With WC, we obtain for V₆AgNi (Pm3̄, No. 200) a computed band gap of 0.00 eV.

Calculations on Ca₂AuZn₂ (Immm, No. 71) with r²SCAN+SOC yield a computed band gap of 0.00 eV.

Calculations on CsCuC₂ (P4₂/mmc, No. 131) (+1.5% axial strain along [110] at fixed cross-section) with GGA-PBEsol yield a computed band gap of 1.63 eV.

Calculations on YLuTi₂N₂O₄ (C2, No. 5) with DD-r²SCANH+SOC yield a computed band gap of 2.74 eV.

Calculations on HfSe₂Br₂ (C2/m, No. 12) with GW (G0W0 from PBEsol) yield a computed band gap of 2.38 eV.

With HISS, we obtain for Ir (I4/mmm) a computed band gap of 0.00 eV. When Ir (fcc, Fm-3m) is measured, the band gap is 0 eV (a metal, no gap).

Calculations on kesterite-type Cu₂ZnSnSe₄ with vdW-DF2 yield a computed band gap of 0.00 eV. In experiments on it, the band gap is 1.05 eV (kesterite, direct, at zone centre, diffuse reflectance and transmission).

With MVS, we obtain for NaCeS₂ (R3̄m, No. 166) a computed band gap of 0.00 eV.

Calculations on SO2 (P21) (at 3 GPa) with LDA (remark: doubtful: it relaxed to a cell whose proportions differ from the given one's by over 8%) yield a computed band gap of 1.31 eV.

With HSE06, we obtain for MnIr₂ (Cmmm, No. 65) (under uniaxial strain of +3.6% in the [010] direction) a computed band gap of 0.00 eV.

Calculations on Cu₂ZrSTe₂ (C2/m, No. 12) with HSE06 yield a computed band gap of 0.82 eV.

With HSE06+D3, we obtain for HfSn₂S₆ (R3̄, No. 148) a computed band gap of 1.72 eV.

With LDA, we obtain for Al₂CO (P4̄m2, No. 115) a computed band gap of 0.88 eV.

Calculations on Ag₂HgSnS₃Se (Cm, No. 8) (under uniaxial strain of -2% in the [010] direction) with PBE0-1/3 yield a computed band gap of 2.01 eV.

With rVV10, we obtain for Zr3Ti3Te4 (Amm2) (+2% uniaxial strain along [100], other dimensions held) a computed band gap of 0.00 eV.

Calculations on ZnAlAsS (R3m) with SCAN yield a computed band gap of 1.75 eV.